Simulation summary

Compound & Symmetry & Case & experiment & Functional & Remark & Specific surface energy [J/m²] \\
\hline
(11-2) AsSeS surface & C2/m & - & - & r2SCAN+rVV10 & - & 0.1 \\
(211) fcc iron(I) hydride surface & - & - & - & r2SCAN meta-GGA & - & 1.6 \\
(110) BaCuTeF surface & P4/nmm & - & - & r2SCAN meta-GGA & - & 0.5 \\
(110) BeZnP2 surface & Cmcm & - & - & r2SCAN meta-GGA & - & 0.6 \\
(211) lanthanum tantalum oxynitride surface & Ima2 & - & - & r2SCAN+rVV10 & - & 1.7 \\
(10-11) AlB2-type tantalum diboride surface & - & - & - & r2SCAN meta-GGA & - & 1.5 \\
(110) manganese(II) molybdate surface & I41md & - & - & r2SCAN meta-GGA & perhaps lowered by a distortion & 0.5 \\
Lu2Fe3Co4B3 & P6/mmm & (10-10) surface & - & r2SCAN meta-GGA & - & 2.5 \\
(010) Na2FeN2 surface & Ibam & - & - & DFT (PBEsol) & - & 0.5 \\
(321) tetrafluorosilane surface & I-43m & - & - & r2SCAN meta-GGA & - & 0.1 \\
(011) Nb3CrMn2AlSi2 surface & Amm2 & - & - & r2SCAN meta-GGA & - & 2.3 \\
(10-1) Be4Ni3Al5O16 surface & C2/m & - & - & r2SCAN meta-GGA & - & 1.6 \\
(010) OsGaAl surface & Fdd2 & - & - & r2SCAN meta-GGA & - & 2.1 \\
(111) orthorhombic neodymium orthochromite surface & - & - & - & r2SCAN+U & may be polar & 1.9 \\
NbVSe6 & Pm & (10-1) surface & - & r2SCAN+rVV10 & - & 0.2 \\
(110) AgHg2GaTe4 surface & I-42m & - & - & r2SCAN+rVV10 & - & 0.3 \\
LiCuP2N4 & I-4 & (110) surface & - & r2SCAN meta-GGA & - & 2.3 \\
(21-37) Fe5Co2 surface & R-3m & - & - & r2SCAN meta-GGA & - & 2.9 \\
beta-Ge3N4 & P63/m & (12-30) surface & - & r2SCAN meta-GGA & - & 2.0 \\
(100) rutile-type zirconium oxide surface & - & - & ZrO2 (monoclinic, P21/c): mean surface energy 1.9 J/m² (surface enthalpy, derived from experimental data) & r2SCAN meta-GGA & - & 1.3 \\
Li5BO4 & Pbca & (011) surface & - & r2SCAN meta-GGA & - & 0.9 \\
(110) BaLa3Y2ScHfO12 surface & P1 & - & - & r2SCAN meta-GGA & - & 1.3 \\
NaCuMn2Se3 & Cmcm & (110) surface & - & r2SCAN meta-GGA & - & 0.4 \\
(102) titania surface & P42/n & - & TiO2 (rutile, P42/mnm): mean surface energy 2.2 J/m² (calorimetry) & r2SCAN meta-GGA & - & 0.9 \\
(001) La4SbO4I surface & P-1 & - & - & r2SCAN+D4 & - & 0.8 \\
Lu3RhO6 & P21/c & (111) surface & - & r2SCAN+rVV10 & may be polar & 2.0 \\
(11-20) LaMoN3 surface & R-3 & - & - & r2SCAN meta-GGA & - & 0.8 \\
(221) CoNi3Si8 surface & Pm-3m & spin-unpolarized & - & r2SCAN meta-GGA & - & 1.5 \\
(10-17) KNbTe2 surface & R-3m & - & - & r2SCAN meta-GGA & - & 0.2 \\
(212) NiPd2Cd surface & P4/mmm & - & - & DFT (PBEsol) & - & 1.6 \\
(10-11) Nb7S8 surface & P3m1 & - & - & r2SCAN meta-GGA & - & 0.9 \\
HfMn2B4 & Immm & (015) surface & - & r2SCAN meta-GGA & - & 2.7 \\